Calculated properties

According to BLYP, intermetallic FeCoNi(100) (I4mm, tetragonal) (6.1 Å film) has a work function φ of 3.75 eV.

Experiment gives the (110) surface of Fe (Im-3m) a work function of 5.05 eV (bcc, single crystal, (110) face). At the r²SCAN level, bcc Fe(110) (7.9 Å film) shows a work function φ of 5.01 eV.

According to RPBE, the (100) surface plane of titanium platinum silicide (TiPtSi2) (Pmn21, orthorhombic) (8.0 Å film) has a work function φ of 4.27 eV.

According to DFT-LDA, the (0001) surface plane of copper zirconium phosphide (Cu2ZrP2) (P-3m1, trigonal) (18.3 Å film) has a work function φ of 4.86 eV.